Calculations on a substitutional copper impurity (Cu_C) in cubic carbon in #227 (charge state -1, 2 unpaired electrons, free-carrier scattering neglected, defect concentration 1 × 10²⁰ cm⁻³) with r2SCAN + T-matrix and Boltzmann transport (remark: this method missed its lab check on dopants that give free carriers; leaves out scattering by the defect's spin or reorientation; rough, as its spin state depends on the k-points) yield a mean defect-induced phonon scattering rate at 4 THz of 4.6 ns⁻¹, a mean defect-induced phonon scattering rate at 6 THz of 270 ns⁻¹, a mean defect-induced phonon scattering rate at 8 THz of 510 ns⁻¹, a mean defect-induced phonon scattering rate at 12 THz of 200 ns⁻¹, a mean defect-induced phonon scattering rate at 16 THz of 150 ns⁻¹ and a mean defect-induced phonon scattering rate at 24 THz of 120 ns⁻¹.